## orthorhombic ordered Cu3Si0.5Ge0.5 [Pmm2, No. 25], -3% strain applied along the [100] axis
r²SCAN results
lattice parameter a: 4.002 Å
unit-cell edge length b: 5.266 Å
length of lattice vector c: 4.529 Å
calculated density: 8.385 g/cm³
average nearest-neighbour interatomic distance: 2.495 Å
minimum first-shell coordination distance d_min of Si: 2.474 Å

## monoclinic Hf2Co3Ni4 [C2/m, No. 12]
r²SCAN results
lattice parameter a: 4.597 Å
unit-cell edge length b: 8.088 Å
length of lattice vector c: 6.315 Å
calculated density: 11.31 g/cm³
average nearest-neighbour interatomic distance: 2.419 Å
conventional-cell β: 106.0 deg